Computed values

PBEsol run on Ta4CrMo5C4N6 (P3m1, no. 156), far pair finished: DOS near EF (about ±0.4 eV) = 0.263 states/eV per atom
r2SCAN run on VO2(R), silver substitutional on vanadium, 1 in 8 finished: DOS near EF (about ±0.4 eV) = 0.291 states/eV per atom, spin polarisation of the electronic states near the Fermi level = 93.78 %, cell spin magnetic moment = 4 Bohr magnetons, maximum local spin moment = 1.215 Bohr magnetons
HSE06 run on InGaTe3 (C2), (100) surface, 12.8 Å film finished: theoretical minimum direct energy gap = 0.737 eV
HISS run on TaW2SnS8 (Imm2) finished: DOS near EF (about ±0.4 eV) = 0.157 states/eV per atom
PBEsol run on Sc4Ir2Si (R-3m, no. 166), (0001)-oriented surface, 14.6 Å film finished: theoretical energy band gap = 0.00 eV
HSE06 run on CsBe2I5 (C2), Br substituting for I (site 1 of 3), 1 in 20 finished: energy of substitution = -0.59 eV
N12 run on Hf2Ni12P7 (P-6, no. 174), tungsten substitutional on hafnium (18-fold site), 1 in 4 finished: DOS near EF (about ±0.4 eV) = 0.447 states/eV per atom
r2SCAN run on Ca2Ni3CuGa4 (P-4m2, no. 115), neutral antisite nickel on the gallium sublattice (site 3 of 3), 30-atom cell finished: DOS near EF (about ±0.4 eV) = 0.526 states/eV per atom
PBEsol run on NaMoTl2F6 (Fm-3m) finished: cell length a = 8.584 Å [lab value: a = 8.65 Å (elpasolite, powder diffraction)]
r2SCAN+D3(BJ) run on W3S4Te2 (Cm, no. 8), molybdenum substitutional on tungsten (next to 5 S and 1 Te), 1 in 9 finished: cell length a = 13.30 Å, lattice parameter b = 3.290 Å, lattice parameter c = 10.10 Å, doped-site bond distance d_avg, averaged over the 6 nearest neighbours = 2.468 Å, volume change per atom = -0.028 %
r2SCAN run on CaMg2Pd9 (P4/mmm, no. 123), zinc substitutional on magnesium, 1 in 4 finished: energy of substitution = 0.66 eV
LDA run on InAlAsSb (Pmn21, no. 31), (100)-oriented surface, 19.5 Å film (remark: doubtful: it includes the strain energy of another functional's geometry) finished: γ_surf = 0.60 J/m²
r2SCAN run on Ge3Si (Pmc21, no. 26) finished: theoretical maximum bandgap in the neighbourhood of the Fermi energy = 0.391 eV, theoretical energy gap between occupied and unoccupied states = 0.391 eV
r2SCAN run on Si3As4 (P-43m, no. 215), neutral arsenic-site vacancy, 28-atom cell finished: mean radial shift ⟨Δr⟩ of the defect's first neighbours (negative if inward) = -0.535 Å, largest displacement magnitude among host-lattice atoms = 1.601 Å
r2SCAN run on CsY2F7 (Cmmm, no. 65), chlorine substitutional on fluorine (site 2 of 3), 1 in 21 finished: theoretical maximum bandgap in the neighbourhood of the Fermi energy = 7.040 eV, theoretical energy gap between occupied and unoccupied states = 7.040 eV
PBEsol run on Na2MnSnO4 (P2/m, no. 10), neutral hydrogen interstitial, 32-atom cell finished: largest displacement magnitude among host-lattice atoms = 0.232 Å